Simulation summary

Q: What does r2SCAN meta-GGA give for AlLaS3 in No. 167?
A: The atomic volume is 20 Å³/atom.

Task: estimate the r2SCAN meta-GGA result for tin-site germanium in SnIr in No. 164 (1 in 18).
Answer: density of states within about 0.4 eV of the Fermi energy 0.375 states/eV per atom

Q: What does DFT-LDA give for columbite-type stannic oxide(110) surface (11.0 Å film) (remark: doubtful: it includes the strain energy of another functional's geometry)?
A: The surface energy γ is 1.6 J/m^2.

Q: What does optB88-vdW give for antimony-site silicon in Hf2CSb in No. 166 (1 in 7) (remark: doubtful: it includes the strain energy of another functional's geometry)?
A: The substitution energy E_sub is 0.1 eV.

Q: What does HSE12s give for the (110) surface of NbNi in P4/mmm (13.4 Å film)?
A: The calculated band-gap energy is 0.0 eV.

Q: What does HSEsol give for a film, in (100) orientation, of CuCaP2 (about 10 Å thick (on the ordered crystal's own axes), with La for the outermost Ca)?
A: The net spin moment is 0.0 Bohr magnetons per atom.

Q: What does PET-OMAD-S (machine-learned potential) give for CuAu2Pd2 in No. 12?
A: The atomic volume is 15 Å³/atom.

Task: estimate the r2SCAN meta-GGA result for Cd3Zn5S2Se4Te2 in No. 8.
Answer: atomic volume 26 Å³/atom

Task: estimate the PET-MAD-S 1.6 (machine-learned potential) result for aluminum-site tin (site 2 of 5) in Al7AgLa2 in No. 115 (1 in 28).
Answer: substitution energy E_sub 0.3 eV

Q: What does r2SCAN-L give for a neutral tantalum-site vacancy (next to 4 Ir, 4 Rh and 4 Ta) in Rh2IrTa3 in No. 123 (24-atom cell, from the pure elements) (remark: doubtful: it includes the strain energy of another functional's geometry)?
A: The ΔEf is 2.0 eV.

Q: What does WC give for a sheet of Hf3Se2?
A: The work function Φ is 3.9 eV.

Q: What does DFT (PBEsol) give for Ni2SmGe2(100) surface in No. 139 (4.1 Å film)?
A: The work function Φ is 4.0 eV.